Calculated properties

Formula; Case; Functional; Remark; Shortest bond from adsorbate O to surface Hf [Å]; Shortest hydrogen bond (O-H···Cl, from the adsorbate's H to the acceptor) [Å]; Largest change in O-H bond length on adsorption [Å]
OH adsorption on chlorinated monoclinic HfO₂(-111) bearing 2.3 μ1-Cl and 6.9 μ2-Cl per nm²; coverage 0.76 × 10¹⁴ cm⁻², molecular state; r2SCAN+rVV10; a bond of the surface opens; 2.11; 2.16; 0.017